* monoclinic Pb4Se2STe (space group Cm): LDA V/N 27.6 Å³ per atom
* monoclinic CsCdAs (space group C2/m): r2SCAN+D3(BJ) V/N 35.2 Å³ per atom
* tetragonal CaCu2SiP (space group I4mm): optB88-vdW calculated energy gap 0.00 eV
* tetragonal RbLiCdSe2 (space group I-4m2): PBEsol lowest optical-branch frequency at the BZ center (negative for an imaginary mode) 52.84 cm^-1, average electronic part of the relative permittivity 5.330, polarization-averaged long-wavelength refractive index 2.309
* RbNa2H3 (space group Immm), +1.5% uniaxial strain along [001]: r2SCAN V/N 18.5 Å³ per atom
* cubic Mg2C (space group Fm-3m), -1.5% biaxial strain in the (001) plane: r2SCAN (remark: without LO-TO splitting) highest Γ-point phonon frequency 440 cm^-1
* orthorhombic AuInSSe (space group I212121): PBEsol lowest optical-branch frequency at the BZ center (negative for an imaginary mode) -30.60 cm^-1
* tetragonal HfTaNb2N4 (space group P4mm): PBEsol+DMFT largest persistent d-electron local moment in the paramagnet 0.093 Bohr magnetons, largest instantaneous d-shell magnetic moment 1.594 Bohr magnetons
* TiMnMo (space group Imma): PBEsol near-Fermi-level density of states (DOS, window half-width ≈ 0.2 eV) 1.005 states/eV per atom, spin polarization around the Fermi energy 12.57 %, Hill shear modulus 56.10 GPa, Young's modulus E in the Hill approximation 154.1 GPa, maximum atom-resolved spin moment 0.455 Bohr magnetons, ν_VRH 0.373
* tetragonal RbK4CuO2Se (space group P4/mmm): MACE-MPA-0 (machine-learned potential) V/N 28.6 Å³ per atom
* Zr3SSeTe4 (space group P3m1), -2% biaxial strain in the (0001) plane: PBEsol near-Fermi-level density of states (DOS, window half-width ≈ 0.2 eV) 0.269 states/eV per atom
* trigonal SrMg2H6 (space group P-31m), -1.5% biaxial strain in the (11-20) plane: LDA V/N 12.1 Å³ per atom